Calculated properties

Within DFT-r2SCAN, Bi2CdRhO6 in R3 is found to have a computed band gap with spin-orbit coupling of 0.00 eV. Within DFT-r2SCAN, Ga2AuCu2 in C2/m, monoclinic is found to have a computed band gap with spin-orbit coupling of 0.00 eV. Within DFT-r2SCAN, NiTi5Sb2 in I4/mcm, tetragonal is found to have a computed band gap with spin-orbit coupling of 0.00 eV. Pt2Bi2Te in P21/m was studied in DFT-HSE06, where its computed band gap with spin-orbit coupling equals 0.00 eV. Ba3AuIn3Ge2 in P-62m was studied in DFT-r2SCAN, where its computed band gap with spin-orbit coupling equals 0.00 eV. Within DFT-r2SCAN, AgIrSc4 in F-43m, cubic is found to have a computed band gap with spin-orbit coupling of 0.00 eV. Within DFT-r2SCAN, Ga3AuSr in I4mm, tetragonal is found to have a computed band gap with spin-orbit coupling of 0.00 eV. W4ZnCu3O16 in P1, triclinic was studied in DFT-r2SCAN, where its computed band gap with spin-orbit coupling equals 1.08 eV. Sn3Sb2Se6 in P-3 was studied in DFT-HSE06, where its computed band gap with spin-orbit coupling equals 0.00 eV. Within DFT-r2SCAN, Ga2Rh3Hf in P-3m1, trigonal is found to have a computed band gap with spin-orbit coupling of 0.00 eV. Au2RhY in P4/mmm, tetragonal was studied in DFT-r2SCAN, where its computed band gap with spin-orbit coupling equals 0.00 eV. Within DFT-r2SCAN, Ta6Ru5Rh in C2/m is found to have a computed band gap with spin-orbit coupling of 0.00 eV. InAuY in P-62m, hexagonal was studied in DFT-r2SCAN, where its computed band gap with spin-orbit coupling equals 0.00 eV. Within DFT-r2SCAN, Au3AgPd3 in P6_3/m, hexagonal is found to have a computed band gap with spin-orbit coupling of 0.00 eV. Within r2SCAN+rVV10, Bi3GaIn4 in C2/m, monoclinic is found to have a computed band gap with spin-orbit coupling of 0.00 eV. Within r2SCAN+U+rVV10, W2NI8 in P-1, triclinic is found to have a computed band gap with spin-orbit coupling of 0.00 eV. Hg4Ra in I4/mmm, tetragonal was studied in DFT-r2SCAN, where its computed band gap with spin-orbit coupling equals 0.00 eV. Within DFT-r2SCAN, SnCo2Hf2 in P4/mbm, tetragonal is found to have a computed band gap with spin-orbit coupling of 0.00 eV. Within DFT-r2SCAN, Ba2In3Al4Sn in P-4m2 is found to have a computed band gap with spin-orbit coupling of 0.00 eV. Au5Sc6 in Immm, orthorhombic was studied in DFT-r2SCAN, where its computed band gap with spin-orbit coupling equals 0.00 eV. Sb in Pmma was studied in r2SCAN+rVV10, where its computed band gap with spin-orbit coupling equals 0.00 eV. In experiments on Sb (amorphous), the band gap is 0.1 eV. Within DFT-r2SCAN, NbHf2Ge6 in C222, orthorhombic is found to have a computed band gap with spin-orbit coupling of 0.00 eV. Al2GaPt8 in Immm, orthorhombic was studied in DFT-r2SCAN, where its computed band gap with spin-orbit coupling equals 0.00 eV. Within DFT-r2SCAN, Ga3Au4AgSr2 in P-4m2, tetragonal is found to have a computed band gap with spin-orbit coupling of 0.00 eV.